At the revPBE level, a (010) slab of In3Al2GaP3As3 (space group Cm, monoclinic) (12.3 Å film) (remark: doubtful: it includes the strain energy of another functional's geometry) shows a surface energy of 0.58 J/m2.
According to PBE, a (110) slab of CsCl-type muriate of potash (13.6 Å film) has a surface energy of 0.18 J/m2. Experiment gives KCl (Fm-3m) a surface energy of 0.11 J/m² (298 K).
At the TPSS level, a (010) slab of AlBN2 (space group Pmc21, orthorhombic) (20.1 Å film) (remark: doubtful: it includes the strain energy of another functional's geometry) shows a surface energy of 2.88 J/m2.
At the PBE level, a (100) slab of Ga2AlP3 (space group Imm2, orthorhombic) (7.7 Å film) (remark: doubtful: it includes the strain energy of another functional's geometry) shows a surface energy of 0.81 J/m2.
According to LDA, a (110) slab of thortveitite (scandium pyrosilicate) (space group C2/m, monoclinic) (15.1 Å film) has a surface energy of 1.17 J/m2.
According to PBEsol, a (11-20) slab of ZrTi2 (space group P-6m2, hexagonal) (7.0 Å film) has a surface energy of 2.09 J/m2.
According to r²SCAN, a (010) slab of MgCd2SeTe2 (space group Cm, monoclinic) (4.5 Å film) has a surface energy of 0.28 J/m2.
At the r2SCAN+SOC level, a (110) slab of marshite (copper monoiodide) (19.0 Å film) (remark: doubtful: it includes the strain energy of another functional's geometry) shows a surface energy of 0.14 J/m2.